Calculated properties

With DFT-HSE06, we obtain for RbBi2F7 (rubidium bismuth fluoride) [C2/m] a theoretical electronic band gap of 6.39 eV.
With DFT-HSE06, we obtain for Ag2HgS2 (silver mercury sulfide) [Pnnm] a theoretical electronic band gap of 1.42 eV.